Simulation summary

rev-vdW-DF2 run on clean Au(111), ordered monolayer of the amine C6H7N (R-NH2 → RNH2*, R = phenyl), molecular coverage 3.92 nm⁻², 2 per periodic cell (remark: this kind of calculation missed its lab check; such changes were mostly too negative; without the herringbone reconstruction; not every molecule is bonded to the surface) finished: Φ_coated − Φ_uncoated = -1.36 eV
binary-encounter-Bethe (BEB) theory on Hartree-Fock orbitals with an ωB97M-V threshold run on gaseous MoH(CO)4, name: tetracarbonylhydridomolybdenum (remark: not checked against measurements; its ionization threshold is unsure) finished: total electron impact ionisation cross-section at 10 eV = 0.530 Å²
r²SCAN run on HfZrO4 in Pc, Sc on Hf's site next to a vacancy of O, polar orthorhombic phase, Hf and Zr in alternate (001) planes, charge -1, on the O site with 2 Hf at 2.13 to 2.25 Å and 2 Zr at 2.13 to 2.26 Å, atom: Hf with 6 O at 2.05 to 2.19 Å, 2.1 Å from the defect (remark: the vacancy's electrons may be shared out unevenly) finished: ground-state Bader charge of Hf = 2.11 e, change in Hf Bader charge relative to the perfect crystal = -0.55 e
PBEsol run on Ni₅Al₃ in Cmmm, orthorhombic, random distribution of aluminum vacancies, starting from ferromagnetic order, with defects on 17% of aluminum positions, or 6.2 out of 100 sites in the crystal finished: shortest Al–Al distance = 2.67 Å, smallest separation between any aluminum atom and its nearest nickel neighbour = 2.29 Å, shortest Ni–Ni distance = 2.31 Å
r2SCAN+rVV10 run on hydroxylated α-Al₂O₃(0001) surface with 15.3 nm⁻² of bridging OH, reaction O-Al(OMe)2* + H2O → O-Al(OH)(OMe)* + MeOH (co-reactant's ligand exchange; following O-H* + Al(OMe)3 → O-Al(OMe)2* + MeOH; the grafted Al is bonded to one O and two OH of the surface), A_cell = 1.37 nm² finished: highest occupied level of the slab relative to the vacuum level before the reaction = -5.71 eV, vacuum-aligned lowest empty level of the slab before the surface reaction = -0.83 eV, Δμz per cell at the TS relative to the surface before reaction (z along the outward normal) = 0.00 e Å
CCSD(T)//ωB97X-D3(BJ) run on gas-phase ion-pair formation e⁻ + Ni(MeCp)H → NiH⁺ + MeCp⁻ + e⁻ (remark: not checked against measurements) finished: thermodynamic threshold energy at 0 K = 10.05 eV
transition-state theory on r2SCAN+rVV10 run on amorphous AlOF, ligand transfer F* + Ga(CH3)3 → CH3* + GaF(CH3)2, which hands CH3 to a top Al atom (originally bonded to 4 F and 2 O), 1.39 nm² cell (remark: this method missed its lab check on barriers; a higher saddle may lie on the way; a lower path may exist; one site of one small amorphous model; the barrier may be largely the molecule's release from another site; the products lie above the transition state; the starting site has a lower form) finished: log10 of the unimolecular rate constant in s⁻¹ at 150 °C, adsorbed state to transition state = 1.3, log10 of the unimolecular rate constant in s⁻¹ at 250 °C, adsorbed state to transition state = 3.3, log10 of the unimolecular rate constant in s⁻¹ at 350 °C, adsorbed state to transition state = 4.7
HSE06 run on 3R-MoS₂, substitutional calcium on the molybdenum site (CaMo), μi = μi(pure element) for every species (remark: a hybrid suits this metal reservoir poorly; not checked against measurements) finished: formation energy (EF = Eg/2) = 2.96 eV, q minimizing the formation energy E_f(q) at EF = Eg/2 above the VBM = -2 e, defect formation energy of the 0 charge state for EF at the valence band edge = 3.56 eV, defect formation energy of the -1 charge state for EF at the valence band edge = 3.61 eV, defect formation energy of the -2 charge state for EF at the valence band edge = 4.25 eV, defect formation energy of the -3 charge state for EF at the valence band edge = 5.54 eV
RPBE ΔSCF on r2SCAN+rVV10 geometries run on 1 ML H(fcc)/Ru(0001), N atom (in C16H41HfN4, which has no bond to the surface; bonded to H, 2 C and Hf) of reacted Hf(NEt2)4 (turned into C16H41HfN4 (with H from the slab, with no bond to the surface)), adsorption density 0.63 nm⁻² (remark: its lab check passed, but had no case like this; other products may be lower; the hole is probably overscreened in this small cell) finished: binding energy of the N 1s photoemission line (zero at the Fermi level, calibrated using one measured line) = 400.82 eV
r2SCAN with HSE06 band edges run on Zn₄SeS₃ in P4̄3m, cubic, substitutional palladium on the zinc site (PdZn), chemically ordered alloy finished: highest thermodynamically stable charge state = 1 e, lowest stable charge state = -2 e
r²SCAN run on polar orthorhombic Hf₀.₂₅Zr₀.₇₅O₂ with Si substituting for 6.25% of the cations, cell and ions relaxed to zero stress, single Zr₂₃Hf₇Si₂O₆₄ SQS cell, single-domain state, 1 along the long axis, 3 along P measured from the fluorite phase (remark: not checked against measurements; a more distorted form of the stress-free polar phase is lower) finished: thin-film piezoelectric coefficient d33,f along c, substrate-clamped = -5.76 pm/V
RPBE on rescaled r2SCAN geometries run on Co in Fm3̄m, cubic, interstitial H paired with Mn substituting for Co, separated by 3.05 Å, 3 host atoms adjacent to both, 6 Co around H, 108-site supercell (remark: not checked against measurements) finished: binding energy of the complex (positive if association is favoured) = 0.012 eV
HSE06 run on GaN, defect pair of substitutional manganese on the gallium site and substitutional tin on the gallium site (MnGa–SnGa), net magnetization 4 μB (q = +1), 5 μB (q = 0) finished: generalised configuration coordinate offset ΔQ between the +1 and 0 charge states = 1.43 amu^½ Å, maximum atomic displacement between charge states +1 and 0 = 0.16 Å
DD-r2SCAN run on 4H-SiC in P6₃mc, hexagonal, defect pair of a missing silicon atom and interstitial fluorine (V(Si)–Fᵢ), ground-state configuration in each charge state (remark: not checked against measurements) finished: lowest principal value of the elastic dipole tensor for q = -2, EF = E_VBM (positive = expansive) = 8.1 eV, median eigenvalue of Pij for q = -2 and EF = Ev (positive = lattice expansion) = 10.8 eV, highest principal component of the elastic dipole tensor, P_max (charge state -2, Fermi level at the valence band maximum, positive for expansion of the host) = 20.2 eV
HSE06 on r2SCAN geometries run on InGaZnO4 (R3m) with Mn on 11.1% of the Ga sites (1.4×10²¹ cm⁻³), crystal with Ga and Zn in separate layers, periodic array of neutral dopants, at the undoped r2SCAN lattice, no spin-orbit coupling (remark: not checked against measurements; one dopant per cell can't show mixed charge states) finished: number of free carriers per dopant atom in the host bands = 0.00
PBEsol on r2SCAN geometries run on monoclinic HfO₂(010) sandwiched between TiN(001) electrodes, interstitial H (4.2 Å into the monoclinic HfO2(010) from the electrode's outer plane; nearest its centre are H at 0.0 Å, Hf at 2.0 Å and Hf at 2.0 Å) in a stack (remark: atoms' shifts narrowly missed their lab check; one small model of the interface; the stack has a lower, rebuilt form; includes a wider rearrangement of the stack; atoms move off their sites) finished: initial-state Hf 4f core-level shift (CLS) in binding energy due to the defect for a single atom at 3.6 Å from its centre (lower in value of 2 inequivalent sites there) = -0.47 eV, change in Hf 4f binding energy on introducing the defect (initial-state model, 2-atom average for the higher-valued of 2 kinds of site 3.6 Å from the defect centre) = 0.07 eV, defect-induced O 1s core-level binding-energy shift without final-state effects, for an individual atom 3.8 Å from the defect centre = -0.33 eV
ωB97M-V/C-PCM//B3LYP-D4 run on the aqueous cleavage of the Si-O bond of Si(OSiH3)(CH3)2-OSiH3 (a cluster model of a low-k organosilicate) by H2PO4⁻, 3 further explicit waters, etchant at 1 mol/L, associative path (remark: this method missed its lab check; the change with temperature is unreliable) finished: log10 k (Eyring, per bond, k in s⁻¹, 80 °C, 1 M etchant) = -0.3, log10 k (Eyring, per bond, k in s⁻¹, 160 °C, 1 M etchant) = 0.2
rev-vdW-DF2 run on crystalline Hf(C₁₄H₁₈)₂, molecular crystal structure, sp. gr. C2221, primitive cell containing 8 f.u. finished: dens. = 1.672 g/cm³, length of the shortest crystallographic axis = 17.036 Å, lattice constant along the cell axis of intermediate length = 18.554 Å, maximum cell length = 27.697 Å
PBEsol on r2SCAN geometries run on NiSi in Pnma, orthorhombic, substitutional osmium on the silicon site (OsSi) (remark: not checked against measurements) finished: solution energy of Os relative to bulk Os and bulk Si = 3.32 eV
r2SCAN+rVV10 run on free-standing HfO₂ slab (parent phase: polar orthorhombic Pca21, orientation: (101), cation layers: 8), polar axis ∥ c, double-sided HF adsorption at 3 per 36 Å² per face (remark: not checked against measurements; it may have no barrier to the lower form; sensitive to the arrangement of H; only metastable; the k-mesh can miss a band edge) finished: IE (positive polar face) = 5.23 eV, electron affinity (positive polarization face) = 1.61 eV
r²SCAN run on beta-Si₃N₄, defect pair of substitutional oxygen on the nitrogen site and a missing nitrogen atom (ON–VN), 3-fold Si-coordinated N site (mean distance 1.73 Å) and 3-fold Si-coordinated N site (mean distance 1.74 Å), total magnetic moment 1 μB for q = -1 and 0 μB for q = -2 (remark: such barriers missed their lab check, and real ones can be far lower) finished: classical activation energy for electron capture at charge -1, from the CC diagram = 0.13 eV, Marcus-theory energy barrier to electron capture, initial charge -1 = 0.06 eV, Marcus hole-capture barrier, q = -2 = 2.00 eV
PBEsol ΔSCF on HSE06 geometries run on HfO₂/SiO₂ on a (001)-oriented silicon substrate, O atom (bonded to 3 Hf at 2.02 to 2.35 Å; 1.8 Å from the defect's centre; 4.9 Å into the amorphous HfO2 from the SiO2/HfO2 interface nearest the channel's lower face) at an O vacancy (charge +2; 4.5 Å into the amorphous HfO2 from the SiO2/HfO2 interface nearest the channel's upper face) in a stack (remark: atoms' shifts narrowly missed their lab check; one small model of the interface; includes a wider rearrangement of the stack; a final state kept from drawing electrons into an empty level; without the defect, a final state kept from drawing electrons into an empty level) finished: O 1s BE shift vs. the same atom without the defect = 0.07 eV, contribution of initial-state effects to the oxygen 1s XPS shift compared with the same atom without the defect = 0.02 eV, final-state contribution to the O 1s core-level shift relative to the same atom without the defect = 0.05 eV
TASK on r2SCAN geometries run on InP (F-43m) with 6.25% of the P atoms replaced by Sn (1.2×10²¹ cm⁻³), periodically arranged neutral impurities, cell dimensions from r2SCAN+rVV10 for the undoped crystal, no spin-orbit interaction (remark: not checked against measurements; its carriers are neither clearly free nor bound; the valence band edge is ill-defined) finished: doping-induced shift of the lowest VBM-derived level = -0.514 eV, spectral weight carried by the lowest component of the split valence band maximum = 29 %, energy shift upon doping of the second-lowest component of the split valence band maximum = 0.477 eV, spectral weight of the second-lowest sublevel of the split valence band edge = 67 %
r2SCAN+rVV10 run on a 3-atom Re cluster on bare C54-TiSi2(001), lowest flat-lying form (remark: the flat form may be barely stable, or a saddle; the thin slab distorts; the surface is metastable, as it has a lower form) finished: shortest Re-Re bond length in the cluster = 2.44 Å, d_min(Si_surf) = 2.32 Å, net atomic charge summed over the cluster, Bader method = -2.49 e, Hirshfeld net spin population N↑ − N↓ of the cluster = 0.8 μB, E_adh (vs. isolated cluster at its as-adsorbed geometry, positive if bound) = 13.18 eV